Computed values

LAK ΔSCF on r2SCAN geometries gives the O atom (of those within 4 Å) whose 1s level changes most at an O vacancy (charge +2) in amorphous Ga-Zn oxide (Ga:Zn = 1:1) (remark: not checked against measurements; a learned potential made the glass; most sites include a lasting rearrangement of the glass) a scatter (1σ) of the core-level O 1s binding-energy shift (over 36 sites) of 0.58 eV.